Computed values

DFT (r2SCAN) run on TaMnRuGa (F-43m, No. 216) finished: 5d orbital population per Ta atom (occupied states) = 4.0, band center ε_5d − EF of occupied Ta states = -2.93 eV, 3d orbital population per Mn atom (occupied states) = 5.7, band center ε_3d − EF of occupied Mn states = -2.67 eV, 4d orbital population per Ru atom (occupied states) = 7.4, band center ε_4d − EF of occupied Ru states = -2.98 eV
r²SCAN+rVV10 run on Ga2SnBi (P21/m, No. 11) finished: 5p orbital population per Sn atom (occupied states) = 2.3, band center ε_5p − EF of occupied Sn states = -3.15 eV, 6s orbital population per Bi atom (occupied states) = 1.8, band center ε_6s − EF of occupied Bi states = -10.78 eV, 6p orbital population per Bi atom (occupied states) = 3.0, band center ε_6p − EF of occupied Bi states = -2.81 eV
DFT (r2SCAN) run on Ni6SiTe2 (I4mm) finished: 3d orbital population per Ni atom (occupied states) = 8.9, band center ε_3d − EF of occupied Ni states = -2.11 eV, 3p orbital population per Si atom (occupied states) = 3.1, band center ε_3p − EF of occupied Si states = -5.03 eV, 5s orbital population per Te atom (occupied states) = 1.8, band center ε_5s − EF of occupied Te states = -12.64 eV
DFT (r2SCAN) run on Y2ZrPt9 (P4/mmm, No. 123) finished: 4d orbital population per Y atom (occupied states) = 2.2, band center ε_4d − EF of occupied Y states = -3.37 eV, 4d orbital population per Zr atom (occupied states) = 2.9, band center ε_4d − EF of occupied Zr states = -3.64 eV, 5d orbital population per Pt atom (occupied states) = 9.0, band center ε_5d − EF of occupied Pt states = -3.19 eV
DFT (r2SCAN) run on Ca2Rh4GaGe3 (P-4m2) finished: 4s orbital population per Ge atom (occupied states) = 1.4, band center ε_4s − EF of occupied Ge states = -9.34 eV, 4p orbital population per Ge atom (occupied states) = 2.9, band center ε_4p − EF of occupied Ge states = -3.64 eV
DFT (r2SCAN) run on La2RhAuCd4 (Amm2) finished: 5d orbital population per Au atom (occupied states) = 9.6, band center ε_5d − EF of occupied Au states = -5.19 eV, 4d orbital population per Cd atom (occupied states) = 9.9, band center ε_4d − EF of occupied Cd states = -8.99 eV
DFT (r2SCAN) run on ordered TiZnGa0.5Al0.5 (P-6m2, No. 187) finished: 3d orbital population per Ti atom (occupied states) = 3.1, band center ε_3d − EF of occupied Ti states = -1.59 eV, 3d orbital population per Zn atom (occupied states) = 9.9, band center ε_3d − EF of occupied Zn states = -7.80 eV, 4s orbital population per Ga atom (occupied states) = 1.3, band center ε_4s − EF of occupied Ga states = -7.29 eV
r²SCAN+rVV10 run on C10H10Br8N2Sn (P-1, No. 2) finished: 2p orbital population per N atom (occupied states) = 3.5, N 2p-band center vs. VBM (occupied states) = -7.39 eV, 1s orbital population per H atom (occupied states) = 0.6, H 1s-band center vs. VBM (occupied states) = -6.43 eV, 5s orbital population per Sn atom (occupied states) = 1.2, Sn 5s-band center vs. VBM (occupied states) = -7.26 eV
DFT (r2SCAN) run on ordered CaNi2Sb0.5As1.5 (P-4m2, No. 115) finished: 3d orbital population per Ni atom (occupied states) = 9.0, band center ε_3d − EF of occupied Ni states = -1.95 eV, 5s orbital population per Sb atom (occupied states) = 1.7, band center ε_5s − EF of occupied Sb states = -10.06 eV, 5p orbital population per Sb atom (occupied states) = 3.6, band center ε_5p − EF of occupied Sb states = -4.20 eV
DFT (r2SCAN) run on LaZrNi2 (P4/mmm, No. 123) finished: 3d orbital population per Ni atom (occupied states) = 8.8, band center ε_3d − EF of occupied Ni states = -1.97 eV
DFT (r2SCAN) run on Zr3N2 (R-3m, No. 166) finished: 4d orbital population per Zr atom (occupied states) = 2.6, band center ε_4d − EF of occupied Zr states = -2.68 eV, 2p orbital population per N atom (occupied states) = 4.1, band center ε_2p − EF of occupied N states = -5.04 eV
r²SCAN+rVV10 run on CsGaZrBr6 (P-31c, No. 163) finished: 5p orbital population per Cs atom (occupied states) = 6.0, Cs 5p-band center vs. VBM (occupied states) = -7.59 eV, 4s orbital population per Ga atom (occupied states) = 1.9, Ga 4s-band center vs. VBM (occupied states) = -2.73 eV, 4p orbital population per Ga atom (occupied states) = 1.0, 4d orbital population per Zr atom (occupied states) = 2.5
DFT (r2SCAN) run on CaNi2Al8 (Pbam, No. 55) finished: 3d orbital population per Ni atom (occupied states) = 8.9, band center ε_3d − EF of occupied Ni states = -3.11 eV, 3p orbital population per Al atom (occupied states) = 2.3, band center ε_3p − EF of occupied Al states = -4.11 eV
r²SCAN+rVV10 run on RbHgInBr4 (C2/m, No. 12) finished: 4p orbital population per Rb atom (occupied states) = 6.0, Rb 4p-band center vs. VBM (occupied states) = -10.75 eV, 5d orbital population per Hg atom (occupied states) = 10, Hg 5d-band center vs. VBM (occupied states) = -4.57 eV, 5s orbital population per In atom (occupied states) = 0.9, In 5s-band center vs. VBM (occupied states) = -7.18 eV
r²SCAN+rVV10 run on ordered Cs0.2K0.8Cl (Immm, No. 71) finished: 5p orbital population per Cs atom (occupied states) = 6.0, Cs 5p-band center vs. VBM (occupied states) = -5.75 eV, 3p orbital population per K atom (occupied states) = 6.0, K 3p-band center vs. VBM (occupied states) = -11.07 eV, 3p orbital population per Cl atom (occupied states) = 5.8, Cl 3p-band center vs. VBM (occupied states) = -0.53 eV
DFT (r2SCAN) run on MgIrCuZn (F-43m) finished: 5d orbital population per Ir atom (occupied states) = 8.7, band center ε_5d − EF of occupied Ir states = -2.39 eV, 3d orbital population per Cu atom (occupied states) = 9.8, band center ε_3d − EF of occupied Cu states = -3.16 eV, 3d orbital population per Zn atom (occupied states) = 10, band center ε_3d − EF of occupied Zn states = -7.24 eV
r²SCAN+rVV10 run on Rb2NpPuSe4 (P2/m) finished: 4p orbital population per Rb atom (occupied states) = 6.0, Rb 4p-band center vs. VBM (occupied states) = -11.80 eV, 6d orbital population per Np atom (occupied states) = 1.9, 5f orbital population per Np atom (occupied states) = 4.2, Np 5f-band center vs. VBM (occupied states) = -0.72 eV, 6d orbital population per Pu atom (occupied states) = 2.0
DFT (r2SCAN) run on LaScZn2In2 (P3m1) finished: 5d orbital population per La atom (occupied states) = 2.5, band center ε_5d − EF of occupied La states = -1.86 eV, 4f orbital population per La atom (occupied states) = 0.1, band center ε_4f − EF of occupied La states = -1.39 eV, 3d orbital population per Sc atom (occupied states) = 1.8, band center ε_3d − EF of occupied Sc states = -1.69 eV
DFT (r2SCAN) run on MgZrPd6 (P4/mmm) finished: 4d orbital population per Zr atom (occupied states) = 2.8, band center ε_4d − EF of occupied Zr states = -2.95 eV, 4d orbital population per Pd atom (occupied states) = 9.4, band center ε_4d − EF of occupied Pd states = -2.71 eV
r²SCAN+rVV10 run on Ag2CuSbTe4 (I-42m, No. 121) finished: 4d orbital population per Ag atom (occupied states) = 9.9, band center ε_4d − EF of occupied Ag states = -4.31 eV, 3d orbital population per Cu atom (occupied states) = 9.8, band center ε_3d − EF of occupied Cu states = -2.62 eV, 5s orbital population per Sb atom (occupied states) = 1.7, band center ε_5s − EF of occupied Sb states = -10.27 eV
DFT (r2SCAN) run on Ba4LaPd3O12 (C2/m) finished: 5p orbital population per Ba atom (occupied states) = 5.9, band center ε_5p − EF of occupied Ba states = -11.09 eV, 5d orbital population per La atom (occupied states) = 1.4, band center ε_5d − EF of occupied La states = -2.57 eV, 4f orbital population per La atom (occupied states) = 0.3, band center ε_4f − EF of occupied La states = -1.45 eV
DFT (r2SCAN) run on Ti2Pt9Sn (P4/mmm) finished: 5p orbital population per Sn atom (occupied states) = 2.6, band center ε_5p − EF of occupied Sn states = -5.49 eV
DFT (r2SCAN) run on Zr5Au4Al (P4/mmm, No. 123) finished: 4d orbital population per Zr atom (occupied states) = 3.2, band center ε_4d − EF of occupied Zr states = -2.00 eV, 5d orbital population per Au atom (occupied states) = 9.5, band center ε_5d − EF of occupied Au states = -5.13 eV, 3p orbital population per Al atom (occupied states) = 2.3, band center ε_3p − EF of occupied Al states = -2.59 eV
DFT (r2SCAN) run on LiLaGe (P-62m, No. 189) finished: 5d orbital population per La atom (occupied states) = 2.1, band center ε_5d − EF of occupied La states = -1.70 eV, 4f orbital population per La atom (occupied states) = 0.2, band center ε_4f − EF of occupied La states = -0.95 eV, 4s orbital population per Ge atom (occupied states) = 1.4, band center ε_4s − EF of occupied Ge states = -7.49 eV
DFT (r2SCAN) run on Zr2CoAg (P4/mmm) finished: 4d orbital population per Zr atom (occupied states) = 3.2, band center ε_4d − EF of occupied Zr states = -2.01 eV, 3d orbital population per Co atom (occupied states) = 7.7, band center ε_3d − EF of occupied Co states = -2.56 eV, 4d orbital population per Ag atom (occupied states) = 9.7, band center ε_4d − EF of occupied Ag states = -5.36 eV
r²SCAN+U run on Ag3CrBr2F6 (P-1, No. 2) finished: 2p orbital population per F atom (occupied states) = 5.6, band center ε_2p − EF of occupied F states = -3.94 eV
DFT (r2SCAN) run on CsIn(SO4)2 (P-3, No. 147) finished: 3p orbital population per S atom (occupied states) = 1.2, S 3p-band center vs. VBM (occupied states) = -5.86 eV, 2p orbital population per O atom (occupied states) = 4.9, O 2p-band center vs. VBM (occupied states) = -2.59 eV
DFT (r2SCAN) run on Y4ScMg (P4/mmm, No. 123) finished: 4d orbital population per Y atom (occupied states) = 2.2, band center ε_4d − EF of occupied Y states = -0.92 eV, 3d orbital population per Sc atom (occupied states) = 1.7, band center ε_3d − EF of occupied Sc states = -0.79 eV
r²SCAN+rVV10 run on C7H10N6O8S (P-1, No. 2) finished: 2p orbital population per N atom (occupied states) = 2.8, N 2p-band center vs. VBM (occupied states) = -7.37 eV, 3p orbital population per S atom (occupied states) = 4.4, S 3p-band center vs. VBM (occupied states) = -1.02 eV
DFT (r2SCAN) run on NbRuRhGe (I-4m2) finished: 4d orbital population per Nb atom (occupied states) = 4.1, band center ε_4d − EF of occupied Nb states = -3.58 eV, 4d orbital population per Ru atom (occupied states) = 7.4, band center ε_4d − EF of occupied Ru states = -2.84 eV, 4d orbital population per Rh atom (occupied states) = 8.3, band center ε_4d − EF of occupied Rh states = -3.36 eV
DFT (r2SCAN) run on Sr2NiPd4Sb3 (P-4m2, No. 115) finished: 5p orbital population per Sb atom (occupied states) = 3.8, band center ε_5p − EF of occupied Sb states = -3.26 eV
DFT (r2SCAN) run on YZrPt (Pnma) finished: 4d orbital population per Y atom (occupied states) = 2.0, band center ε_4d − EF of occupied Y states = -2.01 eV, 4d orbital population per Zr atom (occupied states) = 3.1, band center ε_4d − EF of occupied Zr states = -2.10 eV, 5d orbital population per Pt atom (occupied states) = 8.8, band center ε_5d − EF of occupied Pt states = -3.97 eV